Simulation summary

hydroxylated monoclinic HfO2 (-111) facet with 2.3 terminal OH and 2.3 μ-OH groups per nm², surface O atom (bonded to 3 Hf, and to Hf of the adsorbate; 1.1 Å below the adsorbate-free surface's top heavy atom) beside the adsorbed product of the step O-Hf(C5H5)(NMe2)2* + O3 → O-Hf(C5H5)(NMe2)(NMeCH2-OOOH)* (earlier: HfCp(NMe2)3 binds at O-H and loses NMe2 as HNMe2), coverage 0.76 per nm²; HSE06 ΔSCF on r2SCAN+rVV10 geometries (remark: its lab check passed, but had no case like this; the product may have lower forms); core-level O 1s binding energy (from the vacuum level of the adsorbate-free surface, calibrated to one measured line) 535.16 eV; core-level O 1s binding-energy shift (relative to the substrate's own line) -0.04 eV
AlN(0001) surface terminated by NH2 on three quarters of the top Al and by NH3 on the remaining quarter, reaction NH2* + EtOH → OEt* + NH3 (EtOH = ethanol), 1.00 nm² cell; ωB97M-V//r2SCAN+rVV10 (remark: not checked against measurements; the gaseous product is hardly bound there; the polar slab has an unscreened field); reaction energy (from the separated reactants to the adsorbed products) 2.35 eV
Ir/Rh(111) (single adatom, 1.5% biaxial compression); PBEsol (remark: functionals disagree on its spin); distance to the nearest Rh atom (at its lowest site) 2.43 Å; height above the clean surface's outermost atom (at its lowest site) 1.94 Å; Bader charge (at its lowest site) -0.11 e; magnitude of its Hirshfeld spin moment (at its lowest site) 0.00 μB; energy in the hcp hollow less that in the fcc hollow 0.035 eV
a single Cu adatom on one layer of pseudomorphic Pd on Mo(110); r2SCAN+rVV10 (remark: this method missed its lab check on metal adatoms; the added element's arrangement is assumed); adsorption energy from the free atom (negative if bound) -3.157 eV
amorphous In-Zn oxide (In:Zn = 5:1), In atom (bonded to 7 O; to 6 O without the defect; 3.19 Å from the defect) at an O vacancy holding one H (charge -1; as H on metal; the missing O was bonded to 3 In; nearest metals In at 1.9 Å, In at 2.0 Å, In at 2.4 Å, In at 2.7 Å and Zn at 4.0 Å); r²SCAN (remark: not checked against measurements; a learned potential made the glass; the structure isn't a minimum in HSE06; it may ionize in a larger cell; metals trap two of the electrons, and in HSE06 such forms are almost never as stable as charge +1; without the cell's charged background, about 0.2 eV higher per unit of positive charge; with the core hole its sign may differ); initial-state In 1s binding-energy shift (relative to its element's mean in the defect-free film) 0.23 eV; initial-state In 1s binding-energy shift (relative to the same atom without the defect) -0.15 eV
diamond cubic Si [Fd-3m], Se on Si's site next to Se on Si's site, net spin 1 μB at charge +1 and 0 μB at charge 0; DD-r2SCAN (remark: such values missed their lab check); emission width at 0 K (electron capture at charge +1) 0.04 eV; emission width at 0 K (hole capture at charge 0) 0.05 eV
monoclinic (P21/c) ZrO2 with Si on 6.25% of the cation sites, the dopants successively filling adjacent cation planes perpendicular to the polar phase's b axis, stress-free, Zr30Si2O64 cell; r²SCAN (remark: the monoclinic phase is strongly distorted); mean static permittivity (at fixed strain) 19.3; lowest principal static permittivity (at fixed strain) 16.2; middle principal static permittivity (at fixed strain) 19.7; highest principal static permittivity (at fixed strain) 21.9
CH3Cl adsorbed on Ir(111); detailed balance with unit sticking on r2SCAN+rVV10//rev-vdW-DF2 (remark: the same calculation in rev-vdW-DF2 missed its lab check on binding energies); log10 of the desorption rate constant in s⁻¹ (200 °C) 7.9; log10 of the desorption rate constant in s⁻¹ (300 °C) 9.1; log10 of the desorption rate constant in s⁻¹ (400 °C) 10.0